DFT results

The (11-24) surface of NiAs-type CrTe [P63/mmc] was studied in r2SCAN, where its surface energy γ equals 0.46 J/m^2.
The (100) surface of PrH3 [C2/m] was studied in PBEsol, where its surface energy γ equals 0.87 J/m^2.
Within r2SCAN, ScNi4Al3 (0001) [R-3m] (without spin polarization) is found to have a surface energy γ of 1.75 J/m^2.
Within r2SCAN, Nb2Mn3Be (10-13) [P6_3/mmc] is found to have a surface energy γ of 2.43 J/m^2.
Within r2SCAN, Zr2SbP (10-11) [P6_3/mmc] is found to have a surface energy γ of 1.45 J/m^2.
Within r2SCAN, the (113) surface of Mn2Co4SiAs [P4/mmm] is found to have a surface energy γ of 2.10 J/m^2.
Within r²SCAN+rVV10, MnS2 (110) [Fd-3m] is found to have a surface energy γ of 0.98 J/m^2.
Within r2SCAN, the (100) surface of V6ZnIn [P4/mmm] is found to have a surface energy γ of 2.01 J/m^2.
GeTcO4 (111) [P2_1/c] was studied in r2SCAN, where its surface energy γ equals 1.42 J/m^2.
Within r2SCAN, LuRu2Si2 (001) [I4/mmm] (alternative termination) is found to have a surface energy γ of 1.73 J/m^2.
tetragonal Mo2NiB2 (310) (without spin polarization) was studied in r2SCAN, where its surface energy γ equals 3.15 J/m^2.
Within r2SCAN, La2HfO5 (010) [Cmc2_1] is found to have a surface energy γ of 1.15 J/m^2.
Within PBEsol, Nb33B6N14 (10-10) [P321] is found to have a surface energy γ of 3.02 J/m^2.
Ta3Ni4WTe4 (001) [P2/m] (without spin polarization) was studied in r²SCAN+rVV10, where its surface energy γ equals 0.20 J/m^2.
Within r2SCAN, LuRu3B2 (11-20) [P6/mmm] is found to have a surface energy γ of 2.27 J/m^2.
Within r²SCAN+U, Rb7Cu6O13 (010) [Cmcm] is found to have a surface energy γ of 0.11 J/m^2.